First-principles data

r2SCAN+rVV10 predicts that a top Ti atom (originally bonded to 5 O) carrying 3 acnac (the surface has 3 H on its O atoms; acnac = 4-iminopent-2-en-2-olate) on bare rutile TiO2(110) (1.15 nm² cell) (remark: a state may be metastable; crowded by its periodic images; sensitive to the slab's thickness) has a net Bader charge on the Ti atom of 2.34 e, a sum of the Bader charges of the ligands of -1.57 e, a Δz(Ti), outward positive of 3.40 Å, a d_min(Ti–surface) of 1.91 Å and a residual coordination number of the Ti atom to the surface of 1.